DFT results

formula	symmetry	functional	result
tetragonal Ga2 Sc1 Zr2	P4/mbm	DFT (r2SCAN)	mass density 6.08 g/cm³; energy relative to competing phases 9 meV atom⁻¹; crystal binding energy relative to isolated atoms 4.84 eV per atom; density of states at the Fermi level 0.80 per eV per atom
Sr2CaWO6	Pmmn	DFT (r2SCAN)	net magnetic moment μ 0.0 μB/atom